First-principles data

Calculations on an As vacancy near the interface of Al2O3 on As-terminated In0.5Ga0.5As(001) (6.8 Å into the In0.5Ga0.5As from interface 1, the upper As-terminated (001) face of In0.5Ga0.5As against Al2O3, at a site bonded to 2 Ga + 2 In) with HSE06 hybrid DFT (remark: one site in one model; one charge is only metastable; includes a wider rearrangement of the stack; this method missed its lab check; includes rebonding) yield a vertical level above valence band of In0.5Ga0.5As (charge -2 to -1) of 0.46 eV, a relaxation energy after the vertical transition (charge -2 to -1) of 0.64 eV and a mass-weighted displacement ΔQ between the charge states (-1/-2) of 20.8 amu^½ Å.